Crystal & Space group & Functional & Lowest direct quasiparticle bandgap at the evGW₀ level [eV] \\
\hline
cubic ZnSc$_2$O$_4$ & Fd$\bar{3}$m & evGW0 from r²SCAN & 5.98 \\